1. surface reaction CH3C(CH2)C(CH3)CH2O* + O* ⟶ CH3C(CH2)C(CH3)CHO* + OH* on the Ru(10-15) slab: r2SCAN+rVV10//rev-vdW-DF2 (remark: not checked against measurements) energy of reaction with all species adsorbed separately -0.44 eV